Simulation summary

With PET-OMat-S (machine-learned potential), we obtain for SbAs3 in R-3m an alloy formation energy referenced to the R-3m phases of antimony and arsenic of 15.87 meV per atom.